## Sr2NbO4 [I4/mmm]
MACE-MPA-0 (machine-learned potential) results
lowest optical phonon at the zone centre (negative if imaginary): 62.18 cm⁻¹

## Al8 Ca3 La1 [P3m1]
MACE-MPA-0 (machine-learned potential) results
remark: without LO-TO splitting
highest zone-center phonon frequency: 290 cm-1